DFT results

| crystal | case | functional | remark | P-31 Fermi-contact coupling constant of the atom with the highest spin density, charge state +1 [MHz] |
|---|---|---|---|---|
| H-containing P_Si complex near the SiO2/Si(001) interface (model no. 3) | in the silicon, 7.7 Å away from interface 1 | HSE06 hybrid DFT | one site in one model; this method missed its lab check | 465.1 |